First-principles data

formula, space group, case, theory, remark, result
cubic MgPt6Ag, #225, -, DFT-LDA, doubtful, D(E) averaged from about 0.2 eV below to about 0.2 eV above EF 0.820 states/eV per atom
trigonal Lu3Zr2N4, #164, -, DFT (r2SCAN), -, mass density 9.851 g/cm³; nearest-neighbor distance averaged over all atoms 2.314 Å; cell length a 3.300 Å; c-axis length 13.64 Å; mean distance between the Lu site and its first-shell neighbors 2.340 Å
orthorhombic Y2AgO2, #69, -, DFT (r2SCAN), -, mean atomic volume 18.2 A^3/atom
monoclinic Ta2V2CN3, #6, -, DFT (r2SCAN), -, electron-phonon coupling constant λ 0.382; electron mean free path at 300 K 3.912 nm
monoclinic Ba2In2O5, #14, -, hybrid DFT (HSE06), -, average In-site bond length (4 nearest neighbors) 2.043 Å
CsRbH2Te2, Pm, -, DFT (r2SCAN), -, mean atomic volume 37.9 A^3/atom
orthorhombic CaLaIrZn, #38, -, DFT (r2SCAN), -, cell length a 4.136 Å; unit-cell edge length b 4.170 Å; c-axis length 11.40 Å; mass density 7.374 g/cm³; nearest-neighbor distance averaged over all atoms 2.824 Å
pyrochlore Lu2V2O7, -, "ε_[110] = -2.4%, uniaxial", DFT (PBEsol), without LO-TO splitting, highest optical phonon frequency at Γ 681 cm^-1